First-principles data

compound & case & method & remark & result \\
\hline
glassy InGaZnO$_{4}$ & Ga atom (bonded to 4 O; 3.55 Å from the defect) at an O vacancy holding one H (charge +1; as H on metal; the missing O was bonded to 1 Ga and 3 Zn; nearest metals Zn at 1.8 Å, Zn at 1.9 Å, Zn at 2.6 Å, Ga at 3.0 Å and In at 3.4 Å) & DFT-r2SCAN & such values missed their lab check; a learned potential made the glass & ⁷¹Ga quadrupolar coupling constant C_Q 18.9 MHz; asymmetry parameter η of the electric field gradient tensor 0.82 \\
non-crystalline In–Ga–Zn oxide with [In]:[Ga]:[Zn] = 4:2:3 & Ga atom (bonded to 4 O at 1.81 to 1.87 Å), defect-free, melt-quenched sample 3 & r2SCAN with semicore states & such values missed their lab check; a learned potential made the glass & ⁷¹Ga quadrupolar coupling constant C_Q 9.4 MHz \\
amorphous In-Ga-Zn oxide (In:Ga:Zn = 1:3:6) & Ga atom (bonded to 4 O at 1.85 to 1.90 Å), defect-free, quenched sample 4 & LAK on r2SCAN geometries & such values missed their lab check; a learned potential made the glass & ⁷¹Ga quadrupolar coupling constant C_Q 22.7 MHz \\
amorphous In-Ga-Zn oxide (In:Ga:Zn = 2:2:1) & Ga atom (bonded to 5 O; 3.83 Å from the defect) at interstitial H (charge +1; as a hydroxyl; nearest metals Ga at 2.3 Å, Ga at 2.4 Å, Ga at 2.6 Å, Zn at 2.7 Å and In at 2.7 Å) & DFT-r2SCAN & such values missed their lab check; a learned potential made the glass & ⁷¹Ga quadrupolar coupling constant C_Q -9.1 MHz; asymmetry parameter η of the electric field gradient tensor 0.66 \\
glassy Ga$_{2}$O$_{3}$ & Ga atom (bonded to 5 O; to 6 O without the defect; 1.98 Å from the defect) at an O vacancy (charge 0; the missing O was bonded to 4 Ga; nearest metals Ga at 1.4 Å, Ga at 2.0 Å, Ga at 2.1 Å, Ga at 2.2 Å and Ga at 3.4 Å) & DFT-r2SCAN & such values missed their lab check; a learned potential made the glass & ⁷¹Ga quadrupolar coupling constant C_Q -19.6 MHz; asymmetry parameter η of the electric field gradient tensor 0.06 \\
amorphous In-Ga-Zn oxide (In:Ga:Zn = 2:1:1) & Ga atom (bonded to 4 O; 3.77 Å from the defect) at an O vacancy holding one H (charge -1; as H on metal; the missing O was bonded to 2 In and 1 Ga; nearest metals In at 1.9 Å, Ga at 2.1 Å, In at 2.3 Å, Zn at 2.7 Å and Zn at 3.2 Å) & HSE06 on r2SCAN geometries & such values missed their lab check; a learned potential made the glass; it may ionize in a larger cell; metals trap two of the electrons, and in HSE06 such forms are almost never as stable as charge +1 & ⁷¹Ga quadrupolar coupling constant C_Q -5.4 MHz \\
amorphous In-Ga-O with In:Ga = 1:1 & Ga atom (bonded to 5 O; to 4 O without the defect; 2.54 Å from the defect) at interstitial H (charge -1; as a hydroxyl; nearest metals Ga at 2.5 Å, In at 2.6 Å, Ga at 2.8 Å, In at 3.2 Å and In at 3.3 Å) & DFT-r2SCAN & such values missed their lab check; a learned potential made the glass; metals trap two of the electrons, and in HSE06 such forms are almost never as stable as charge +1 & ⁷¹Ga quadrupolar coupling constant C_Q -22.0 MHz; asymmetry parameter η of the electric field gradient tensor 0.14 \\
non-crystalline In–Ga–Zn oxide with [In]:[Ga]:[Zn] = 3:1:2 & Ga atom (bonded to 4 O; 3.93 Å from the defect) at an O vacancy (charge +2; the missing O was bonded to 2 In and 1 Ga; nearest metals Ga at 2.4 Å, In at 2.6 Å, Ga at 3.2 Å, In at 3.3 Å and Zn at 3.4 Å) & DFT-r2SCAN & such values missed their lab check; a learned potential made the glass & ⁷¹Ga quadrupolar coupling constant C_Q 16.6 MHz; asymmetry parameter η of the electric field gradient tensor 0.50 \\
amorphous Ga-Zn oxide (Ga:Zn = 2:1) & Ga atom (neighbours O at 1.82, 1.87, 1.92 and 1.96 Å; nearest metal Ga at 3.03 Å; 2.44 Å from the defect) at an O vacancy (charge +2; the missing O was bonded to 3 Ga; nearest metals Ga at 2.0 Å, Ga at 2.2 Å, Ga at 2.4 Å, Zn at 3.1 Å and Ga at 3.1 Å) & LAK on r2SCAN geometries & such values missed their lab check; a learned potential made the glass & ⁷¹Ga quadrupolar coupling constant C_Q 43.7 MHz; asymmetry parameter η of the electric field gradient tensor 0.22 \\
non-crystalline In–Ga–Zn oxide with [In]:[Ga]:[Zn] = 1:1:2 & Ga atom (bonded to 4 O; 3.60 Å from the defect) at interstitial H (charge -1; as H on metal; nearest metals Zn at 1.7 Å, In at 1.9 Å, Ga at 2.9 Å, Zn at 3.4 Å and Zn at 3.5 Å) & HSE06 on r2SCAN geometries & such values missed their lab check; a learned potential made the glass; usually not the lowest form at this charge; the sign means little, as η is near 1 & ⁷¹Ga quadrupolar coupling constant C_Q 10.4 MHz \\
amorphous In-Ga-Zn oxide (In:Ga:Zn = 1:4:1) & Ga atom (bonded to 5 O at 1.85 to 2.04 Å), defect-free, quenched sample 2 & r2SCAN with semicore states & such values missed their lab check; a learned potential made the glass & ⁷¹Ga quadrupolar coupling constant C_Q -9.5 MHz \\
non-crystalline In–Ga–Zn oxide with [In]:[Ga]:[Zn] = 1:3:2 & Ga atom (bonded to 5 O at 1.84 to 2.08 Å) (the higher in coupling of 2 such), defect-free, melt-quenched sample 3 & DFT-r2SCAN & such values missed their lab check; a learned potential made the glass & ⁷¹Ga quadrupolar coupling constant C_Q -9.8 MHz; asymmetry parameter η of the electric field gradient tensor 0.80 \\
amorphous In-Ga-O with In:Ga = 1:2 & Ga atom (bonded to 6 O; to 5 O without the defect; 4.00 Å from the defect) at an O vacancy holding two H (charge +2; as one H on metal and a hydroxyl; the missing O was bonded to 1 In and 2 Ga; nearest metals Ga at 1.8 Å, In at 2.1 Å, Ga at 2.2 Å, In at 3.3 Å and Ga at 3.6 Å) & LAK on r2SCAN geometries & such values missed their lab check; a learned potential made the glass; the structure isn't a minimum in HSE06 & ⁷¹Ga quadrupolar coupling constant C_Q -8.9 MHz \\
amorphous In-Ga-Zn oxide (In:Ga:Zn = 1:1:4) & Ga atom (neighbours O at 1.80, 1.82, 1.85 and 1.94 Å; nearest metal Zn at 2.67 Å; 3.08 Å from the defect) at an O vacancy (charge +2; the missing O was bonded to 2 Ga and 1 Zn; nearest metals Zn at 2.6 Å, Ga at 3.0 Å, Zn at 3.1 Å, Ga at 3.1 Å and In at 3.1 Å) & DFT-r2SCAN & such values missed their lab check; a learned potential made the glass; includes a lasting rearrangement of the glass & ⁷¹Ga quadrupolar coupling constant C_Q 22.3 MHz; asymmetry parameter η of the electric field gradient tensor 0.64 \\
non-crystalline In–Ga–Zn oxide with [In]:[Ga]:[Zn] = 1:2:1 & Ga atom (bonded to 4 O; 3.36 Å from the defect) at an O vacancy (charge 0; the missing O was bonded to 1 In and 2 Ga; nearest metals Ga at 1.4 Å, In at 1.7 Å, Ga at 2.9 Å, Zn at 3.3 Å and Ga at 3.4 Å) & LAK on r2SCAN geometries & such values missed their lab check; a learned potential made the glass & ⁷¹Ga quadrupolar coupling constant C_Q -15.0 MHz \\
non-crystalline In–Ga–Zn oxide with [In]:[Ga]:[Zn] = 5:1:6 & Ga atom (bonded to 4 O; 3.29 Å from the defect) at an O vacancy holding one H (charge -1; as H on metal; the missing O was bonded to 4 In; nearest metals In at 1.7 Å, In at 2.2 Å, In at 2.3 Å, In at 2.6 Å and In at 3.7 Å) & DFT-r2SCAN & such values missed their lab check; a learned potential made the glass; it may ionize in a larger cell; metals trap two of the electrons, and in HSE06 such forms are almost never as stable as charge +1 & ⁷¹Ga quadrupolar coupling constant C_Q 13.8 MHz; asymmetry parameter η of the electric field gradient tensor 0.11 \\